Formula	System	Functional	Remark	Result
gas-phase formation of MoCl₂F₃ and HCl from MoCl₃F₂ and HF by protonolysis	-	r2SCAN-D4//ωB97X-D3(BJ)	the same calculation in ωB97M-V missed its lab check on activation energies; the saddle lies below the separated products	enthalpic barrier at 298 K from infinitely separated reactants along the doublet reaction path -23.2 kJ mol⁻¹
gas-phase formation of Al(OH)₃ and C₂H₆ from Al(C₂H₅)(OH)₂ and H₂O by protonolysis	-	ωB97M-V//ωB97X-D3(BJ)	this method missed its lab check on activation energies	activation enthalpy at 298 K relative to the separated reactants on the singlet surface -5.1 kJ mol⁻¹
gas-phase ligand-exchange reaction SiHCl(CH₃)₂ + BH₃ → SiH₂ClCH₃ + BH₂CH₃	-	r2SCAN-D4//ωB97X-D3(BJ)	not checked against measurements	activation enthalpy at 298 K relative to the separated reactants on the singlet surface 34.2 kJ mol⁻¹
gas-phase formation of SiBr(NH₂)₃ and HBr from SiBr₂(NH₂)₂ and NH₃ by protonolysis	-	PBE0-D3(BJ)//ωB97X-D3(BJ)	the same calculation in ωB97M-V missed its lab check on activation energies; the saddle lies below the separated products; a lower saddle may exist	activation enthalpy at 298 K relative to the separated reactants on the singlet surface -12.0 kJ mol⁻¹
gas-phase formation of Al(CH₃S)(CH₃)Cl and CH₄ from Al(CH₃)₂Cl and CH₃SH by protonolysis	-	CCSD(T)//ωB97X-D3(BJ)	the same calculation in ωB97M-V missed its lab check on activation energies	activation enthalpy at 298 K relative to the separated reactants on the singlet surface 22.5 kJ mol⁻¹
protolytic cleavage of a ligand from Al(CH₃)₂Cl by HN(CH₃)₂ yielding Al(N(CH₃)₂)(CH₃)Cl and CH₄ in the gas phase	-	CCSD(T)//ωB97X-D3(BJ)	the same calculation in ωB97M-V missed its lab check on activation energies	activation enthalpy at 298 K relative to the separated reactants on the singlet surface 9.1 kJ mol⁻¹
gas-phase ligand-exchange reaction VCl₄ + SiH₂Cl₂ → VHCl₃ + SiHCl₃	-	ωB97M-V//ωB97X-D3(BJ)	not checked against measurements	enthalpic barrier at 298 K from infinitely separated reactants along the doublet reaction path 98.3 kJ mol⁻¹
gas-phase formation of Si(CH₃)₃(SCH₃) and HCl from SiCl(CH₃)₃ and CH₃SH by protonolysis	-	r2SCAN-D4//ωB97X-D3(BJ)	the same calculation in ωB97M-V missed its lab check on activation energies	activation enthalpy at 298 K relative to the separated reactants on the singlet surface 128.7 kJ mol⁻¹
gas-phase ligand-exchange reaction IrCl(CO)₃ + SiH₂I₂ → IrI(CO)₃ + SiH₂ClI	-	PBE0-D3(BJ)//ωB97X-D3(BJ)	not checked against measurements	activation enthalpy at 298 K relative to the separated reactants on the singlet surface 38.4 kJ mol⁻¹
gas-phase formation of SiBr₂(OH)₂ and HBr from SiBr₃OH and H₂O by protonolysis	-	PW6B95-D3(BJ)//ωB97X-D3(BJ)	the same calculation in ωB97M-V missed its lab check on activation energies; part of the path wasn't followed, so the barrier may be higher	activation enthalpy at 298 K relative to the separated reactants on the singlet surface 53.5 kJ mol⁻¹
protolytic cleavage of a ligand from RhCl₃ by (CH₃)₂NNH₂ yielding Rh(CH₃N(CH₃)NH)Cl₂ and HCl in the gas phase	-	PBE0-D3(BJ)//ωB97X-D3(BJ)	the same calculation in ωB97M-V missed its lab check on activation energies; the saddle lies below the separated products; a ground state's spin is unsure	activation enthalpy at 298 K relative to the separated reactants on the singlet surface -148.9 kJ mol⁻¹
gas-phase formation of WO(CH₃O)₂F₂ and HF from WO(CH₃O)F₃ and CH₃OH by protonolysis	-	PBE0-D3(BJ)//ωB97X-D3(BJ)	the same calculation in ωB97M-V missed its lab check on activation energies; the saddle lies below the separated products	activation enthalpy at 298 K relative to the separated reactants on the singlet surface -10.2 kJ mol⁻¹
protolytic cleavage of a ligand from Ta(CH₃)₃Cl₂ by CH₃C(O)OH yielding Ta(CH₃C(O)O)(CH₃)₃Cl and HCl in the gas phase	-	PBE0-D3(BJ)//ωB97X-D3(BJ)	the same calculation in ωB97M-V missed its lab check on activation energies; the saddle lies below the separated products	activation enthalpy at 298 K relative to the separated reactants on the singlet surface -6.4 kJ mol⁻¹
gas-phase formation of TiBr₂F₂ and HBr from TiBr₃F and HF by protonolysis	-	PBE0-D3(BJ)//ωB97X-D3(BJ)	the same calculation in ωB97M-V missed its lab check on activation energies	activation enthalpy at 298 K relative to the separated reactants on the singlet surface 26.0 kJ mol⁻¹
gas-phase formation of CH₃N(CH₃)SiH₂PH₂ and H₂ from SiH₃N(CH₃)₂ and PH₃ by protonolysis	-	r2SCAN-D4//ωB97X-D3(BJ)	the same calculation in ωB97M-V missed its lab check on activation energies	activation enthalpy at 298 K relative to the separated reactants on the singlet surface 180.3 kJ mol⁻¹
gas-phase abstraction Cu(P(CH3)3)(acac) + O → Cu(P(CH2)(CH3)2)(acac) + OH	acac: acetylacetonate	PW6B95-D3(BJ)//ωB97X-D3(BJ)	the same calculation in ωB97M-V missed its lab check on activation energies; the saddle lies below the separated products	activation enthalpy at 298 K relative to the separated reactants on the triplet surface -122.5 kJ mol⁻¹